Calculated properties

the sixth intermediate in the aqueous cleavage of the Si-N bond of Si(NH2)3-NHSi(OH)3 (a cluster model of silicon nitride) by HF with H3O⁺ (3 further explicit waters, etchant at 1 mol/L, its parts already together, associative path; at this point: adduct) was studied in B3LYP-D4/C-PCM, where its Si–N(leaving group) distance equals 1.939 Å.
Within B3LYP-D4/C-PCM, the third intermediate in the aqueous cleavage of the Si-N bond of Si(NH2)3-NHSi(OH)3 (a cluster model of silicon nitride) by F⁻ (3 further explicit waters, etchant at 1 mol/L, associative path; at this point: adduct) is found to have a Si–N(leaving group) distance of 1.855 Å, a new Si–F bond length of 1.710 Å and an angle between the newly formed bond and the leaving-group bond of 90 °.
TS3 of the aqueous Si(NH2)2F-NHSiH3 + OH⁻ reaction (Si–N cleavage, cluster model of SiN_x) (1 further explicit water, etchant at 1 mol/L, associative path; at this point: Si-N breaks and H transfer) was studied in B3LYP-D4/C-PCM, where its Si–N(leaving group) distance equals 2.368 Å and its abs(ν_imag) equals 139 1/cm.
the transition state in the aqueous cleavage of the Si-N bond of Si(OH)3-NHBH2 (a cluster model of SiBN) by H3PO4 (3 further explicit waters, etchant at 1 mol/L, direct path with no adduct; at this point: Si-O forms and Si-N breaks) was studied in B3LYP-D4/C-PCM, where its Si–N(leaving group) distance equals 1.893 Å, its abs(ν_imag) equals 111 1/cm, its forming Si–O bond distance equals 2.426 Å and its angle between the forming bond and the leaving-group bond equals 172 °.
the second transition state in the aqueous cleavage of the Si-N bond of Si(OSiH3)3-NHSiH3 (a cluster model of silicon oxynitride) by acid hydrolysis with H3O⁺ (3 further explicit waters, etchant at 1 mol/L, associative path; at this point: Si-N breaks and H transfer) was studied in B3LYP-D4/C-PCM, where its Si–N(leaving group) distance equals 2.519 Å and its abs(ν_imag) equals 164 1/cm.
Within B3LYP-D4/C-PCM, the sixth intermediate in the aqueous cleavage of the Si-N bond of Si(NH2)3-NHSi(CH3)3 (a cluster model of SiCN) by H3PO4 (3 further explicit waters, etchant at 1 mol/L, associative path; at this point: adduct) is found to have a Si–N(leaving group) distance of 1.770 Å.
transition state 1 of the aqueous Si(NH2)3-NH2 + H2SO4 reaction (Si-N cleavage, silicon nitride cluster model) (3 further explicit waters, etchant at 1 mol/L, its parts already together, associative path; at this point: Si-O forms) was studied in B3LYP-D4/C-PCM, where its Si–N(leaving group) distance equals 1.834 Å, its abs(ν_imag) equals 106 1/cm, its forming Si–O bond distance equals 2.239 Å and its angle between the forming bond and the leaving-group bond equals 78 °.
Within B3LYP-D4/C-PCM, the second intermediate (IM2) in Si-N bond cleavage by HF(aq) in silicon nitride modeled as the cluster Si(NH2)3-NHSiH3 (3 further explicit waters, etchant at 1 mol/L, associative path; at this point: adduct) is found to have a Si–N(leaving group) distance of 1.864 Å, a new Si–F bond length of 1.711 Å and an angle between the newly formed bond and the leaving-group bond of 89 °.